DFT results

At the HSE06 level, Ca2ScMoO6 (C2/m) shows a near-Fermi-level density of states (DOS, window half-width ≈ 0.4 eV) of 0.006 states/eV per atom and a largest single-site spin moment (m_max) of 0.601 μB.
According to PBEsol, a substitutional P impurity at the N site (PN) in Sn2CN2O (Pccn) (1/16 substitution) (remark: doubtful: the cell isn't fully relaxed) has a calculated width of the largest electronic gap close to EF of 0.674 eV and a calculated occupied-unoccupied gap of 0.674 eV.
According to HSE06, a substitutional Te impurity at the S site (TeS) (next to 2 Hf and 1 Zr) in a sheet of HfZrS2Se2 (1/12 substitution) has a calculated width of the largest electronic gap close to EF of 1.480 eV and a calculated occupied-unoccupied gap of 1.480 eV.
According to r²SCAN, a neutral Mg-on-Y antisite (site 1 of 2) in MgY8S4 (C2/m) (26-atom cell) has a near-Fermi-level density of states (DOS, window half-width ≈ 0.4 eV) of 0.687 states/eV per atom.
According to r²SCAN, Ti3CuZn2CdSi2 (Amm2) has a calculated Eg of 0.00 eV.
At the HSE06 level, a neutral Ge-on-Pd antisite in WPdNi2Ge2 (P4mm) (24-atom cell) shows a near-Fermi-level density of states (DOS, window half-width ≈ 0.4 eV) of 0.362 states/eV per atom.
According to PET-MAD-S 1.6 (machine-learned potential), the (10-10) surface of Ba2SrS3 (P-3m1) (thickness t = 7.6 Å) has an E_surf of 0.95 J/m^2.
At the PBE0 level, Cd3Hg2Se4Te (P1) shows a calculated width of the largest electronic gap close to EF of 1.214 eV and a calculated occupied-unoccupied gap of 1.214 eV.
According to HSEsol, Rh2ZnSn4 (R-3m) has a near-Fermi-level density of states (DOS, window half-width ≈ 0.4 eV) of 0.325 states/eV per atom.
According to r²SCAN, the (010) surface of Ag2GeSTe2 (Cmc21) (thickness t = 7.3 Å) has an electron affinity (EA) of 4.56 eV.
At the PBEsol level, a neutral Al vacancy (VAl) (12-fold site) in NiCuAl4 (P-3m1) (24-atom supercell) shows a near-Fermi-level density of states (DOS, window half-width ≈ 0.4 eV) of 0.399 states/eV per atom.
At the SevenNet-l3i5 (machine-learned potential) level, Sn substituting for In (site 2 of 2) in La9In3N2 (P-3m1) (1 in 6) shows a substitution energy of -0.60 eV.
According to HSE06, ZrGe3O8 (P2) has a Hill shear modulus of 90.56 GPa, an E_VRH of 241.1 GPa, a mixing energy relative to GeO2 and ZrO2 in the Pbcn structure of 49.12 meV atom⁻¹, a Poisson's ratio νH in the Hill approximation of 0.331, a polycrystalline longitudinal sound velocity of 7.645 km/s and a transverse wave speed cT in a polycrystalline solid of 3.844 km/s.
At the r²SCAN level, the (111) surface of Sc6Sn2O (Fm-3m) (thickness t = 15.3 Å) shows a mean nearest-neighbor separation of 2.429 angstrom, a distance between the top and bottom atomic planes of the slab of 12.99 angstrom and a smallest interatomic separation of 2.211 angstrom.
At the r²SCAN level, a substitutional Si impurity at the Al site (SiAl) (next to 3 C) in Al8C3N4 (R-3m) (12.5% Si substitution) shows a near-Fermi-level density of states (DOS, window half-width ≈ 0.4 eV) of 0.121 states/eV per atom.
At the r²SCAN level, a neutral Cd vacancy (VCd) (site 2 of 6) in Cd6SeTe5 (P3m1) (36-atom supercell) (remark: doubtful: the moment doesn't fit the electron count, so bands are partly filled on this k-mesh) shows a net μ_spin per cell of 1.025 μB and a largest single-site spin moment (m_max) of 0.161 μB.
At the r²SCAN level, the (001) surface of Pb2SnS3 (Immm) (thickness t = 6.2 Å) shows an E_surf of 0.57 J/m^2.
At the PBEsol level, the (10-10) surface of Mg3PtAl3Ge2 (P-62m) (thickness t = 11.7 Å) shows an E_surf of 0.98 J/m^2.
According to PET-OMat-S (machine-learned potential), the (110) surface of PdAgZnIn (F-43m) (9.0 Å film) has an E_surf of 0.66 J/m^2.
According to r²SCAN, NiAuSn6 (R-3) has a formation energy from the elements of 0.02 eV/atom.
At the HSE06 level, the (100) surface of Cd3Zn3S4Se2 (C2) (thickness t = 12.1 Å) shows a mean nearest-neighbor separation of 2.393 angstrom, a distance between the top and bottom atomic planes of the slab of 10.80 angstrom and a smallest interatomic separation of 2.272 angstrom.
At the PBEsol+D3 level, Zn3TeSe2 (I212121) shows a formation energy from the elements of -0.37 eV/atom.
At the r²SCAN level, Ir4CoAl5 (P4/mmm) shows a transverse wave speed cT in a polycrystalline solid of 3.297 km/s and an elastic-constant Debye temperature TD of 463.8 K.
At the r²SCAN level, the (110) surface of TaW2Mo (Fm-3m) (thickness t = 6.7 Å) shows a work function of 4.77 eV.
At the r²SCAN level, the (001) surface of HfPdAu2 (Pmmn) (thickness t = 10.0 Å) shows a near-Fermi-level density of states (DOS, window half-width ≈ 0.2 eV) of 0.508 states/eV per atom.
At the r²SCAN level, the (001) surface of Rh5Pt2 (I4/mmm) (thickness t = 13.4 Å) shows a near-Fermi-level density of states (DOS, window half-width ≈ 0.2 eV) of 1.291 states/eV per atom.
At the WC level, La2PoTe (P4/mmm) shows a near-Fermi-level density of states (DOS, window half-width ≈ 0.4 eV) of 0.765 states/eV per atom.
According to PET-OMat-S (machine-learned potential), the (11-20) surface of BaTaRhO6 (P312) (thickness t = 7.9 Å) has an E_surf of 0.53 J/m^2.
At the BEEF-vdW level, Li2GeZrSe4 (P2/m) (remark: doubtful: it includes the strain energy of another functional's geometry) shows a formation energy from the elements of -1.03 eV/atom.
According to HSE06, the (101) surface of La6Sn3O2 (I4/mmm) (thickness t = 9.5 Å) (remark: doubtful: it includes the strain energy of another functional's geometry) has an E_surf of 0.78 J/m^2.
According to r²SCAN, Pb substituting for Al (site 2 of 2) in ZnAl2Te4 (I-4) (1 in 10) has a unit-cell parameter a of 6.050 angstrom, a c of 12.10 angstrom, a ⟨dNN⟩ (dopant site, 4-fold coordination) of 2.986 angstrom and a volumetric strain based on volume per atom of 1.909 %.
According to HSE06, a neutral Ca vacancy (VCa) in Ca2Ag4ZnGa3 (P-4m2) (30-atom supercell) has a near-Fermi-level density of states (DOS, window half-width ≈ 0.4 eV) of 0.392 states/eV per atom.